Calculated properties

HSE06 gives Ag5Al (space group P-62m) (remark: doubtful: it includes the strain energy of another functional's geometry) a formation energy of -0.04 eV per atom. r²SCAN gives Ti3HfCu2 (space group P4/mmm) a formation energy of -0.05 eV per atom. EAM (force field) predicts that Fe3Pb (space group P63/mmc) has a volume of 16.0 Å³ per atom. r2SCAN+D3(BJ) gives Ba2Al2Se5 (space group P-3m1) a formation energy of -1.47 eV per atom.